Simulation summary

1. GaAlNP in Pmm2, +1.5% uniaxial strain along [100], other dimensions held: PBEsol ⟨dNN⟩ 2.077 Å, shortest Al nearest-neighbour distance 1.979 Å, largest Al–ligand distance in the first coordination shell 1.979 Å
2. ReTe2 in R3m: rev-vdW-DF2 cell volume per atom 26.0 Å³/atom
3. SnSi2C3 in I-4m2: mBJ hole effective mass (harmonic mean over directions) 0.488 m_0
4. HgMg2SeTe2 in P3m1, +2.4% biaxial strain in the (0001) plane, other dimensions held: r²SCAN computed electronic band gap 0.85 eV